Calculated properties

gas-phase ion-pair formation e⁻ + SiH(NsBu2) → Si(NsBu2)⁺ + H⁻ + e⁻ | ωB97M-V//ωB97X-D3(BJ) (remark: not checked against measurements) | thermochemical onset at 0 K: 8.12 eV
In-Zn-O in the amorphous phase (In:Zn at. ratio 1:1), O atom (neighbours Zn at 1.92 Å (which has 4 O), Zn at 1.92 Å (4 O), In at 2.24 Å (5 O), In at 2.44 Å (6 O)), quenched sample no. 2, free of defects | HSE06 ΔSCF on r²SCAN geometries (remark: not checked against measurements; a learned potential made the glass) | ΔE$_{B}$(O 1s) with respect to the pristine-film O average: 0.15 eV
hydroxylated monoclinic HfO$_{2}$($\bar{1}$11) surface (2.3 terminal OH/nm², 2.3 bridging OH/nm²), Cl atom (bonded to Hf of the surface; accepting an H bond from O) of reacted SiCl4 (split into Cl3Si (on Hf and O) and Cl (on Hf)), 0.76 nm⁻² coverage | HSE06 ΔSCF on r²SCAN+rVV10 geometries (remark: not checked against measurements; other products may be lower) | Cl 2p3/2 binding energy shift relative to Cl bonded to Si in gas-phase SiCl$_{4}$: -4.00 eV
4H-carborundum (space group P6$_{3}$mc), N at an interstitial site (N$_{i}$), lowest-energy structure taken separately for each charge | hybrid DFT (HSE06) (remark: not checked against measurements) | change in defect formation energy at -1.5% volumetric strain under hydrostatic deformation, charge state 0: 248 meV | change in defect formation energy at +1.5% volumetric strain under hydrostatic deformation, charge state 0: -240 meV | formation energy at -2% (001) biaxial strain relative to the unstrained crystal, q = 0: 640 meV | formation energy at +2% (001) biaxial strain relative to the unstrained crystal, q = 0: -657 meV | ΔE$_{form}$ (-1% strain, uniaxial stress ∥ [100], q = 0, most stable orientation): 19 meV | ΔE$_{form}$ (+1% strain, uniaxial stress ∥ [100], q = 0, most stable orientation): -188 meV
dissociative electron attachment to gas-phase TaI$_{2}$ yielding I⁻ and TaI | ωB97M-V//ωB97X-D3(BJ) (remark: not checked against measurements; a ground state's spin is unsure) | thermochemical onset at 0 K: 0.93 eV
gaseous GaH2Me, name: dihydrido(methyl)gallium | r²SCAN-D4//ωB97X-D3(BJ) (remark: this method's mean absolute error is over its lab check's limit) | vertical ionisation energy (VIE): 10.16 eV
Ru(0001) with one hcp-bound O atom per four top-layer Ru atoms (2×2 periodicity), C atom (bonded to H, 2 C and Ru; one of 9 alike) of intact adsorbed RuCp2, 0.99 nm⁻² coverage | r²SCAN on r²SCAN+rVV10 geometries (remark: the hole is probably overscreened in this small cell; a charge-transfer final state, so the main line may lie higher) | Bader charge of C with the core hole (hole charge included): -1.22 e | change in adsorbate Bader electron population from the ground state to the core-hole state (overestimates electron transfer): 0.48
P21/c Hf$_{0.5}$Zr$_{0.5}$O$_{2}$ co-doped with 3.12% Al on the cation sublattice and 1.56% F on the anion sublattice, σ = 0, single SQS configuration, Zr$_{16}$Hf$_{15}$AlO$_{63}$F | DFT (r2SCAN) (remark: not checked against measurements) | smallest of the three pseudocubic lattice parameters: 5.129 angstrom | pseudocubic lattice parameter b$_{pc}$, with a$_{pc}$ ≤ b$_{pc}$ ≤ c$_{pc}$: 5.183 angstrom | longest pseudocubic lattice parameter: 5.324 angstrom
gaseous MoMe(CO)⁻, quintet, anion of: carbonyl(methyl)molybdenum | PBE0-D3(BJ)//ωB97X-D3(BJ) (remark: a ground state's spin is unsure) | triplet energy relative to the quintet (without ZPE): 0.10 eV
Al(C$_{2}$H$_{5}$)(CH$_{3}$)* → Al(CH$_{3}$)* + C$_{2}$H$_{5}$* on Al-terminated Al$_{3}$Ta(110) | optB88-vdW//rev-vdW-DF2 (remark: this method puts whole depositions too far uphill) | energy of reaction with all species adsorbed separately: 0.25 eV
Cl adsorbed on clean NiAl(110), coverage 8.7 nm⁻², removal of one surface atom as AlCl3(g), 0.92 nm² slab cell | rev-vdW-DF2//r²SCAN+rVV10 (remark: not checked against measurements; an upper bound) | removal energy at the easiest site found, with any ligands taken from the surface: 2.66 eV
*Ta(NH)Br$_{3}$ + *H → *Ta(NH)Br$_{2}$ + *HBr step over N-terminated ε-phase TaN(10$\bar{1}$1) | harmonic transition-state theory on rev-vdW-DF2 (remark: this method missed its lab check on barriers; the path may rise further; only an estimate, as no saddle converged) | log10 of the forward rate constant in s⁻¹ at 200 °C, per site at unit coverages: -32.9 | log10 of the forward rate constant in s⁻¹ at 300 °C, per site at unit coverages: -24.4 | log10 of the forward rate constant in s⁻¹ at 400 °C, per site at unit coverages: -18.3 | log10 of the backward rate constant in site⁻¹ s⁻¹ at 300 °C and unit coverages: -10.8